Computed values

When Se1 Te2 [R3m] ((0001)-plane biaxial strain: +2.4%, cell clamped out of plane) is calculated with HSE06+D3(BJ), the calculated minimum vertical band gap is 0.912 eV.
We ran r²SCAN+rVV10 on Au1 Ga1 Zr2 [Pmm2] and found that its density of states within about 0.2 eV of the Fermi energy is 0.632 states/eV per atom and its average band velocity magnitude at E_F is 3.525 10⁵ m/s.
When In1 Mg5 Zn1 [P4/mmm] is calculated with r2SCAN (remark: doubtful: the k-mesh, or the interpolation on it, may be too coarse), the density of states within about 0.2 eV of the Fermi energy is 0.377 states/eV per atom.
When Au3 Ti2 [C2/m] is calculated with LDA, the total magnetic moment per atom is 0.16 μ_B/atom.